First-principles data

Ta2GeTe (Imm2, No. 44), biaxially strained by +3% in the (010) plane, cell otherwise fixed by PBEsol → mean distance to the closest neighbouring atom 2.696 angstrom, minimum first-shell coordination distance d_min of Ge 2.635 angstrom, longest Ge–X distance (X = first-shell neighbor) 2.691 angstrom